DFT results

Q: What does PBE0-D3(BJ)/SMD//B3LYP-D4 give for the aqueous cleavage of the Si-N bond of Si(NH2)2F-NHSiH3 (a cluster model of silicon nitride) by water (helped by NH3) (3 further explicit waters, etchant at 1 mol/L, associative path) (remark: this method missed its lab check)?
A: The ΔG(separated reactants → adduct Int4) at 25 °C is 13.2 kJ/mol, the ΔG of TS5 (Si–N cleavage) vs. separated reactants at 25 °C is 26.4 kJ/mol and the Gibbs free energy change from the separated reactants to the product complex at 25 °C is -39.5 kJ/mol.

Task: estimate the ωB97M-V/C-PCM//B3LYP-D4 result for the aqueous cleavage of the Si-N bond of Si(NH2)2(OH)-NHSiH3 (a cluster model of silicon nitride) by water (helped by H2SO4) (3 further explicit waters, etchant at 1 mol/L, its parts already together, associative path) (remark: this method missed its lab check).
Answer: ΔG(separated reactants → adduct Int4) at 25 °C -48.6 kJ/mol, ΔG of TS5 (Si–N cleavage) vs. separated reactants at 25 °C -45.5 kJ/mol and Gibbs free energy change from the separated reactants to the product complex at 25 °C -133.7 kJ/mol

Q: What does PBE0-D3(BJ)/SMD//B3LYP-D4 give for the rupture of the Si–N linkage of the Si(NH2)2-NH moiety in a ring-shaped silicon nitride model cluster, Si(NH2)2NH(SiH2NH)2, by HF in water (explicit solvation by 3 further H2O, 1 mol dm⁻³ etchant, by an associative mechanism) (remark: this method missed its lab check)?
A: The ΔG(separated reactants → adduct Int4) at 25 °C is -9.1 kJ/mol and the Gibbs free energy change from the separated reactants to the product complex at 25 °C is -76.8 kJ/mol.

Task: estimate the PBE0-D3(BJ)/SMD//B3LYP-D4 result for the aqueous cleavage of the Si-O bond of SiF3-OSi(OH)3 (a cluster model of SiO2) by NH3 (3 further explicit waters, etchant at 1 mol/L, associative path) (remark: this method missed its lab check).
Answer: ΔG(separated reactants → adduct Int4) at 25 °C 10.5 kJ/mol, ΔG of TS5 (Si–O cleavage) vs. separated reactants at 25 °C 21.6 kJ/mol and Gibbs free energy change from the separated reactants to the product complex at 25 °C -1.0 kJ/mol

Q: What does ωB97M-V/SMD//B3LYP-D4 give for the H3O⁺-promoted hydrolysis of the Si–N bond of the Si3N4 model cluster Si(NH2)3-NHSi(NH2)3 in water (explicit solvation by 3 further H2O, 1 mol dm⁻³ etchant, by an associative mechanism) (remark: this method missed its lab check)?
A: The ΔG(separated reactants → adduct Int4) at 25 °C is -25.6 kJ/mol, the free-energy difference at 25 °C (fifth intermediate, an adduct, minus separated reactants) is -65.6 kJ/mol, the G(TS6, Si-N breaking) − G(separated reactants) at 25 °C is -38.2 kJ/mol and the Gibbs free energy change from the separated reactants to the product complex at 25 °C is -126.2 kJ/mol.

Q: What does LC-ωPBE-D3(BJ)/SMD//B3LYP-D4 give for aqueous-phase silicon–oxygen bond scission by HF with H3O⁺ participation in silicon oxynitride modeled as the Si(NH2)3-OSiH3 cluster (3 more waters included explicitly, 1 mol dm⁻³ etchant with its components already associated, proceeds associatively) (remark: this method missed its lab check)?
A: The ΔG(separated reactants → adduct Int4) at 25 °C is -89.2 kJ/mol, the free energy ΔG at 25 °C of transition state 5 (transfer of hydrogen) relative to the free reactants is -79.2 kJ/mol, the free-energy difference at 25 °C (fifth intermediate, an adduct, minus separated reactants) is -78.4 kJ/mol, the G(TS6, Si-O breaking) − G(separated reactants) at 25 °C is -70.5 kJ/mol and the Gibbs free energy change from the separated reactants to the product complex at 25 °C is -152.9 kJ/mol.

Q: What does r2SCAN-D4/SMD//B3LYP-D4 give for the H3O⁺-promoted hydrolysis of the Si–N bond of the Si3N4 model cluster Si(NHSiH3)(NH2)2-NHSiH3 in water (explicit solvation by 3 further H2O, 1 mol dm⁻³ etchant, by an associative mechanism) (remark: this method missed its lab check)?
A: The ΔG(separated reactants → adduct Int4) at 25 °C is -40.5 kJ/mol, the ΔG of TS5 (Si–N cleavage) vs. separated reactants at 25 °C is -29.9 kJ/mol and the Gibbs free energy change from the separated reactants to the product complex at 25 °C is -103.3 kJ/mol.

Task: estimate the PBE0-D3(BJ)/SMD//B3LYP-D4 result for the aqueous-phase oxidation of SiF3-SnH3 (a cluster representing SiGeSn) at the Si-Sn bond by the HO2⁻ ion (stepwise oxidative pathway, 1 M etchant, 3 added explicit waters) (remark: this method missed its lab check).
Answer: Gibbs energy of the fourth intermediate relative to the separated reactants (with the bond broken and a new group on the center, 25 °C) -44.5 kJ/mol, free energy ΔG at 25 °C of transition state 5 (transfer of hydrogen) relative to the free reactants -34.2 kJ/mol, Gibbs energy of the fifth intermediate relative to the separated reactants (with the bond broken and a new group on the center, 25 °C) -46.1 kJ/mol, Gibbs energy of the sixth transition state relative to the separated reactants (Si-Sn forms, 25 °C) -18.1 kJ/mol, Gibbs free energy of intermediate 6 (adduct) relative to the separated reactants at 25 °C -34.3 kJ/mol and Gibbs energy of the seventh transition state relative to the separated reactants (Si-O breaks, 25 °C) -33.1 kJ/mol

Task: estimate the DLPNO-CCSD(T)/CBS//B3LYP-D4 plus ωB97M-V/SMD solvation result for Si nitride Si-N scission by NH3 (Si(NH2)2F-NHSiH3 cluster, aqueous phase) (explicit solvation by 3 further H2O, 1 mol dm⁻³ etchant, by an associative mechanism) (remark: this method missed its lab check).
Answer: ΔG(separated reactants → adduct Int4) at 25 °C 75.7 kJ/mol, free energy ΔG at 25 °C of transition state 5 (transfer of hydrogen) relative to the free reactants 78.1 kJ/mol, free-energy difference at 25 °C (fifth intermediate, an adduct, minus separated reactants) 70.8 kJ/mol, G(TS6, Si-N breaking) − G(separated reactants) at 25 °C 81.5 kJ/mol and Gibbs free energy change from the separated reactants to the product complex at 25 °C 8.6 kJ/mol